Calculated properties

Crystal	Space group	Theory	Bulk elastic modulus [GPa]
In₂BaTe₄	Cccm	r2SCAN+rVV10	24
Ba3Sc2S6	I4/mmm	DFT-r2SCAN	52